First-principles data

- interstitially incorporated H close to where the HfO2/SiO2 stack meets a strained Si0.5Ge0.5(001) layer pseudomorphic to Si, 3.0 Å into the amorphous SiO2 from interface 2, the first interface of SiO2 with HfO2, bonded to 1 O at charge +1, bonded to 1 Si at charge -1: TASK (remark: one site in one model; shallow levels aren't counted) charge state with the lowest formation energy at every Fermi level in the Si0.5Ge0.5 gap -1 e